crystal; space group; case; functional; remark; theoretical Eg [eV]; measured
Zn2Al2O5; P63/mmc; -3% biaxial strain in the (10-10) plane, other dimensions held; LDA; -; 2.54; -
trigonal Si2CGe; #156; -1% isotropic strain within the (0001) plane; PBE; -; 0.00; -
hexagonal InAlTe3; #194; -; revPBE+D3(BJ); -; 0.00; -
B1 BaS; -; ε_[001] = +1%, uniaxial; GW (G0W0 from PBE); -; 3.41; unstrained BaS (rock salt, Fm-3m): band gap 3.8 eV (indirect)
orthorhombic SnGeO4; #65; +1% isotropic strain within the (001) plane; PBE0@PBE; -; 3.38; -
Mo4SSe7; Pm; +2.4% uniaxial strain along [100]; rVV10; -; 0.62; -
cristobalite-type BPO4; -; -; HSE06; -; 9.23; -
Sn2SeTe; -; ultrathin sheet; GLLB-SC; doubtful: the k-points may have missed a band edge, or a crossing of bands; 1.51; -